unpassivated InP(110) surface, etch step SF4(g) → 2 F (each on 1 In) + SF2 (on 1 P) (SF4 breaking its S-F bond), in-plane supercell area: 1.47 nm2; rev-vdW-DF2//r2SCAN+rVV10 (remark: not checked against measurements); reaction energy ΔEr from the isolated reactants to the product: -1.58 eV
reaction AlH3(N(CH3)3)* → AlH2(N(CH3)3)* + H* on Al/Ir-terminated IrAl(110) precovered with 3.9 Al per nm², periodic surface cell of 1.02 square nanometres; harmonic transition-state theory on optB88-vdW//rev-vdW-DF2 (remark: the same calculation in rev-vdW-DF2 missed its lab check on clean surfaces' barriers; the barrier may be far too high, as the path may not begin at the reactant's lowest pose; the saddle has no imaginary mode on a rigid slab; an earlier saddle may be higher; may be too fast, as any rise to the separated fragments isn't counted); log₁₀ of the surface reaction probability per collision from the gas phase at 300 °C: 0.0
prereaction complex for the ligand exchange WH3Br2(g) + BH3(g) → WH4Br(g) + BH2Br(g), calculated as a doublet; r2SCAN-D4//ωB97X-D3(BJ) (remark: not checked against measurements; strong spin-orbit coupling is left out); ΔH(298 K) relative to separated reactants: -169.6 kJ mol⁻¹
gaseous Ge(NH2)(dmamp), name: amido(1-dimethylamino-2-methyl-2-propoxo)germanium; binary-encounter-Bethe (BEB) theory on Hartree-Fock orbitals with an ωB97M-V threshold (remark: this method missed its lab check); maximum total electron-impact ionization cross section: 24.8 Å²